Computed values

## initially bare Si(100), with buckled dimers (p(2×2)), after adding 10.2 Cl per nm², one impact of a neutral 25 eV Kr atom, incident along the normal, on a line that passes 1.55 Å from Cl 0.7 Å below the top and 1.81 Å from Cl 1.9 Å below the top, slab at 0 K
RPBE on r2SCAN geometries results
remark: not checked against measurements; one trajectory, not a mean
lasting energy change (of the relaxed slab and whatever left it, at rest, over the untouched slab and the free projectile): 3.17 eV